DFT results

Task: estimate the GGA-PBE result for Hf2TiNb2N5 (space group Immm).
Answer: density of states within about 0.2 eV of the Fermi energy 0.438 states/eV per atom

Q: What does GGA-PBEsol give for Mn3TlTe3 (space group P63/m)?
A: The crystal density is 8.160 g cm⁻³, the mean nearest-neighbour distance is 2.630 Å, the length of lattice vector a is 9.211 Å, the unit-cell parameter c is 4.165 Å and the average Mn-site bond length (10 nearest neighbors) is 2.531 Å.